B5N4Sb (I-4, tetragonal)
functional: r²SCAN
computed band gap: 2.88 eV